Computed values

monoclinic NiPSe$_{3}$ [C2/m] | r²SCAN+rVV10 | largest atomic moment: 1.32 μB | magnetisation: 0.00 T | lead of parallel spins over the best other order: -63 meV per magnetic atom
Co2NiPt [P42/mmc] | r²SCAN | largest atomic moment: 2.15 μB | magnetisation: 1.26 T | size of the spin polarisation at Fermi level: 59 % | lead of parallel spins over the best other order: 117 meV per magnetic atom
Na2PbNiO4 [P2/m] | r²SCAN+U | largest atomic moment: 1.71 μB | magnetisation: 0.00 T | lead of parallel spins over the best other order: -3 meV per magnetic atom
ScTe [P-6m2] | r²SCAN | largest atomic moment: 0.48 μB | magnetisation: 0.20 T | size of the spin polarisation at Fermi level: 15 % | lead of parallel spins over the best other order: 36 meV per magnetic atom